Within r2SCAN+U, La2ZnCoO6 [R-3] is found to have a nearest neighbours (Co–O) of 1.88 Å, a nearest neighbours (Zn–O) of 2.04 Å and a nearest neighbours (La–O) of 2.44 Å. Within r²SCAN, Pd2Pt7 [P-31m] (remark: metallic, and in good metals electrons carry most of the heat) is found to have a bulk over shear modulus of 4.15, a longitudinal sound speed of 4.11 km/s, a transverse sound speed of 1.75 km/s, a mean sound speed of 1.98 km/s, a Debye temperature of 238 K and a minimum lattice thermal conductivity of 0.69 W/(m K).